Computed values

LDA run on rock salt strontium monosulfide, (001) surface plane, 8.9 Å thick film finished: surface energy per unit area = 0.51 J/m2
PBEsol run on Sr₂MgB₂O₆ [C2/m, monoclinic], (100) surface plane, 11.8 Å thick film finished: surface energy per unit area = 0.99 J/m2
PBEsol run on rock salt muriate of potash, (110) surface plane, 6.6 Å thick film finished: surface energy per unit area = 0.28 J/m2 [observed: KCl (Fm-3m): mean surface energy 0.11 J/m² (298 K)]
LDA run on rutile VO2 [P42/mnm], (001) surface, 4.1 Å film finished: surface energy per unit area = 1.91 J/m2
SevenNet-l3i5 (machine-learned potential) run on Sc₃In₂GaN₆ [C2/m, monoclinic], (100) surface plane, 4.8 Å thick film finished: surface energy per unit area = 1.73 J/m2
PBE run on C11b tungsten silicide, (001) surface plane, 3.9 Å thick film finished: surface energy per unit area = 2.37 J/m2
PBE run on YNi2Si2 [I4/mmm], (100) surface, 4.0 Å film finished: surface energy per unit area = 1.73 J/m2
PW91 run on CsCl-type ScAg, (110) surface plane, 12.0 Å thick film (remark: doubtful: it includes the strain energy of another functional's geometry) finished: surface energy per unit area = 1.13 J/m2